{"compound": "SrCdB8O14", "space_group": "Pm, monoclinic", "method": "the study of doping limits (r2SCAN, against HSE06's band edges)", "p-type doping limit above the valence-band top [eV]": 1.19, "n-type doping limit below the conduction-band bottom [eV]": 0.81}